PBE+D3(BJ) run on zirconium diselenide (ZrSe2) (space group Fm-3m, No. 225) finished: average band velocity magnitude at EF = 3.349 10⁵ m/s, relative energy vs. the P42/nmc polymorph = 56.40 meV per atom
DFT-r2SCAN run on PdAu2Bi (space group P3m1), at 8 GPa (remark: doubtful) finished: average band velocity magnitude at EF = 8.455 10⁵ m/s